tetragonal Y4PtIn3 (P4/mmm, tetragonal); DFT (r2SCAN); DOS(E_F) 0.52 per eV per atom